When a metal with a share of the trapped electrons at interstitial H (charge -1; with two electrons trapped on metals) in amorphous In-Ga-Zn-O (In:Ga:Zn = 3:1:2) is calculated with LAK ΔSCF on r²SCAN geometries (remark: not checked against measurements; a learned potential made the glass; without the cell's charged background, about 0.2 eV higher per unit of positive charge; most sites may ionize in a larger cell; some sites include a lasting rearrangement of the glass; most sites are probably less stable than at charge +1), the ΔE_B(Ga 2p) relative to the Ga average in the defect-free film (mean of 7 sites where the atom is Ga) is -0.69 eV, the minimum Ga 2p core-level binding-energy shift over 7 Ga sites (relative to the Ga mean in the defect-free film) is -1.06 eV and the Ga 2p chemical shift with respect to the average Ga 2p binding energy in the defect-free film, highest of 7 sites where that atom is gallium is -0.29 eV.
When a Ga atom (neighbours O at 1.84 and 1.88 Å; H at 1.56 and 1.67 Å; nearest metal Zn at 2.93 Å; 1.55 Å from the defect) at an O vacancy holding two H (charge 0; as two H on metals; the missing O was bonded to 1 In, 1 Ga and 2 Zn; nearest metals Ga at 1.6 Å, Zn at 1.9 Å, In at 2.5 Å, Zn at 2.7 Å and Zn at 3.4 Å) in amorphous In-Ga-Zn-O (In:Ga:Zn = 4:2:3) is calculated with r²SCAN ΔSCF (remark: not checked against measurements; a learned potential made the glass), the ΔE_B(Ga 2p) with respect to the pristine-film Ga average is -0.08 eV.
We ran PBEsol ΔSCF on r²SCAN geometries on Tc on Ga's site in wurtzite GaN (P63mc) (charge 0, atom: Ga with 4 N at 1.95 to 1.98 Å, 5.0 Å from the defect) (remark: such values missed their lab check, which had only other elements) and found that its Ga 2p XPS chemical shift relative to the defect-free host is 0.08 eV.
We ran PBEsol ΔSCF on HSE06 geometries on a Ga atom (bonded to 1 O at 1.87 Å and 3 N at 1.92 to 2.07 Å; 2.7 Å from the defect's centre; 1.6 Å into the GaN from the interface) at an N vacancy with added 2 H (charge +1; 0.3 Å into the amorphous SiO2 from the interface) in a stack of SiO₂-on-GaN heterostructure with (11̄00) substrate orientation (remark: atoms' shifts narrowly missed their lab check; one small model of the interface; atoms move off their sites; a lower structure may be missing) and found that its ΔBE(Ga 2p) vs. the interior average of defect-free GaN is 0.90 eV, its initial-state contribution to the Ga 2p core-level shift relative to the mean line position inside defect-free GaN is 0.68 eV and its total Ga 2p BE shift minus its initial-state part (ref. mean line inside defect-free GaN) is 0.22 eV.
When the zinc–nitrogen complex (Zn_Ga–N_O) in monoclinic Ga₂O₃ (charge 0, on the O site with 3 Ga at 1.84 to 1.94 Å and the Ga site with 4 O at 1.84 to 1.87 Å, atom: Ga with 3 O at 1.84 to 1.87 Å and 1 N at 1.93 Å, 1.9 Å from the defect) is calculated with PBEsol ΔSCF on r²SCAN geometries (remark: such values missed their lab check, which had only other elements), the Ga 2p XPS chemical shift vs. the equivalent site in the defect-free crystal is -0.06 eV and the Ga 2p core-level binding energy shift relative to the average over Ga sites in the perfect crystal is 0.01 eV.
When a Ga atom (with a share of the trapped electrons; neighbours O at 1.91, 1.92 and 1.94 Å; nearest metal Ga at 2.67 Å; 1.65 Å from the defect) at an O vacancy (charge 0; the missing O was bonded to 2 Ga and 1 Zn; nearest metals Ga at 1.4 Å, Ga at 1.7 Å, Zn at 2.1 Å, Ga at 3.5 Å and Ga at 3.8 Å) in amorphous oxide of Ga and Zn in the atomic ratio 2:1 is calculated with HSE06 ΔSCF on r²SCAN geometries (remark: not checked against measurements; a learned potential made the glass), the ΔE_B(Ga 2p) with respect to the pristine-film Ga average is -0.27 eV.
When a Ga atom (neighbours O at 1.85, 1.87 and 1.87 Å; H at 1.58 Å; nearest metal Ga at 2.88 Å; 1.58 Å from the defect) at interstitial H (charge -1; as H on metal; nearest metals Ga at 1.6 Å, In at 2.3 Å, In at 2.9 Å, In at 3.5 Å and In at 3.6 Å) in amorphous oxide of In and Ga in the atomic ratio 2:1 is calculated with LAK ΔSCF on r²SCAN geometries (remark: not checked against measurements; a learned potential made the glass; usually not the lowest form at this charge; includes a lasting rearrangement of the glass; without the cell's charged background, about 0.2 eV higher per unit of positive charge), the ΔE_B(Ga 2p) with respect to the pristine-film Ga average is -0.24 eV.